BEEF-vdW gives BaCaOS in P63mc (remark: without LO-TO splitting) a top zone-centre optical mode of 525 cm⁻¹.